Calculated properties

hexagonal TaAg$_{5}$ (P-62m, no. 189) by PET-OMat-S (machine-learned potential) => elastic tensor component C$_{44}$ 32.27 GPa, Hill-averaged Poisson ratio 0.319, longitudinal sound velocity v$_{l}$ (polycrystalline) 3.940 km s⁻¹, aggregate shear-wave velocity V$_{S}$ 2.033 km s⁻¹, Debye temperature from elastic wave velocities 261.1 K
trigonal Lu$_{2}$C (P-3m1, no. 164) by DFT (r2SCAN) (remark: doubtful) => elastic tensor component C$_{44}$ 7.13 GPa
NiRu4 (I4/mmm) by PET-OMat-S (machine-learned potential) => elastic tensor component C$_{44}$ 175.8 GPa, Hill-averaged Poisson ratio 0.270, longitudinal sound velocity v$_{l}$ (polycrystalline) 6.176 km s⁻¹, aggregate shear-wave velocity V$_{S}$ 3.466 km s⁻¹, Debye temperature from elastic wave velocities 484.6 K
La2Ni2SnSiN2 (P4mm) by PET-OMat-S (machine-learned potential) => elastic tensor component C$_{44}$ 67.15 GPa, Hill-averaged Poisson ratio 0.303, longitudinal sound velocity v$_{l}$ (polycrystalline) 5.144 km s⁻¹, aggregate shear-wave velocity V$_{S}$ 2.733 km s⁻¹, Debye temperature from elastic wave velocities 354.8 K
tetragonal Mn$_{3}$Ni (I4/mmm, no. 139) by PET-OMat-S (machine-learned potential) => elastic tensor component C$_{44}$ 133.1 GPa, Hill-averaged Poisson ratio 0.228, longitudinal sound velocity v$_{l}$ (polycrystalline) 5.453 km s⁻¹, aggregate shear-wave velocity V$_{S}$ 3.236 km s⁻¹, Debye temperature from elastic wave velocities 475.0 K
rhombohedral GdTlSe$_{2}$ (R-3m, no. 166) by DFT (r2SCAN) => elastic tensor component C$_{44}$ 26.31 GPa, largest local spin magnetic moment μ$_{spin}$ 6.772 μ_B, Hill-averaged Poisson ratio 0.258, longitudinal sound velocity v$_{l}$ (polycrystalline) 3.206 km s⁻¹, aggregate shear-wave velocity V$_{S}$ 1.830 km s⁻¹, Debye temperature from elastic wave velocities 195.5 K
rhombohedral AgCo$_{2}$Sn$_{4}$ (R-3m, no. 166) by PET-OMat-S (machine-learned potential) => elastic tensor component C$_{44}$ 34.06 GPa, Hill-averaged Poisson ratio 0.322, longitudinal sound velocity v$_{l}$ (polycrystalline) 3.882 km s⁻¹, aggregate shear-wave velocity V$_{S}$ 1.990 km s⁻¹, Debye temperature from elastic wave velocities 243.7 K
Li2 Pb1 Ra1 Se4 (#121) by PET-MAD-S 1.6 (machine-learned potential) => elastic tensor component C$_{44}$ 14.40 GPa, Hill-averaged Poisson ratio 0.288, longitudinal sound velocity v$_{l}$ (polycrystalline) 2.942 km s⁻¹, aggregate shear-wave velocity V$_{S}$ 1.606 km s⁻¹, Debye temperature from elastic wave velocities 172.4 K
trigonal MgZn$_{3}$Se$_{3}$Te (P3m1, no. 156) by PET-OMAD-S+D3(BJ) (machine-learned potential) => elastic tensor component C$_{44}$ 14.74 GPa, Hill-averaged Poisson ratio 0.347, longitudinal sound velocity v$_{l}$ (polycrystalline) 4.067 km s⁻¹, aggregate shear-wave velocity V$_{S}$ 1.971 km s⁻¹, Debye temperature from elastic wave velocities 229.0 K
tetragonal PrRhNiGeSb (P4/nmm, no. 129) by PET-OMat-S (machine-learned potential) => elastic tensor component C$_{44}$ 65.33 GPa, Hill-averaged Poisson ratio 0.289, longitudinal sound velocity v$_{l}$ (polycrystalline) 4.649 km s⁻¹, aggregate shear-wave velocity V$_{S}$ 2.531 km s⁻¹, Debye temperature from elastic wave velocities 314.7 K
tetragonal Sc$_{3}$Pt$_{2}$Ag (P4/mmm, no. 123) by MACE-MPA-0 (machine-learned potential) => elastic tensor component C$_{44}$ 48.12 GPa, Hill-averaged Poisson ratio 0.338, longitudinal sound velocity v$_{l}$ (polycrystalline) 4.019 km s⁻¹, aggregate shear-wave velocity V$_{S}$ 1.990 km s⁻¹, Debye temperature from elastic wave velocities 250.5 K
Ba3Mg2Cu2As4 (P-3m1) by SevenNet-l3i5 (machine-learned potential) => elastic tensor component C$_{44}$ 26.19 GPa, Hill-averaged Poisson ratio 0.273, longitudinal sound velocity v$_{l}$ (polycrystalline) 4.083 km s⁻¹, aggregate shear-wave velocity V$_{S}$ 2.282 km s⁻¹, Debye temperature from elastic wave velocities 253.5 K